Simulation summary

compound & symmetry & theory & average Bi-site bond length (5 nearest neighbors) [Å] \\
\hline
monoclinic BiTe$_2$ & C2/m & r²SCAN+D3(BJ) & 3.112 \\
monoclinic InBiSb$_2$Se$_2$Te$_4$ & Pm & r²SCAN+D3(BJ) & 3.000 \\